crystal  case  theory  remark  isotropic hyperfine parameter a for zirconium-91 [MHz]
m-O2Zr  N–C defect pair (N_O–C_O), charge 0, spin 1/2, on the O site with 4 Zr at a mean 2.21 Å and the O site with 3 Zr at a mean 2.09 Å, about C1 symmetry, nucleus: Zr with 5 O at 2.05 to 2.20 Å, 1 N at 2.11 Å and 1 C at 2.17 Å, 2.11 Å from the atom with the most spin  r2SCAN on HSE06 geometries  this charge is never the stable one; the isotropic part is numerically unsure by about 3 MHz; the isotropic part lacks core polarization; in a test radical the isotropic part was over 25% off the all-electron value  9.59